Calculated properties

| Formula | Case | Method | Remark | Mean polar off-centring of titanium along the a axis [Å] | avg. Ti polar shift ∥ b [Å] | Mean Ti polar displacement along the c axis [Å] |
|---|---|---|---|---|---|---|
| Ga-doped rutile TiO2 with 2 Ga replacing Ti and 1 O vacancy per 8 formula units | fully strained (110) epilayer on IrO2, lowest-energy configuration sampled, SG P1, axes as in ideal rutile, a ≤ b | r²SCAN+rVV10 | not checked against measurements; for one orientation of the dopants; undoped rutile TiO2 comes out much too soft; includes local shifts around the defects | 0.105 | 0.047 | 0.086 |